DFT results

## the gas-phase dissociative electron attachment e⁻ + CCl2Br → CClBr + Cl⁻
PBE0-D3(BJ)//ωB97X-D3(BJ) results
remark: not checked against measurements
thermodynamic energy threshold E$_{thr}$ at 0 K: -0.38 eV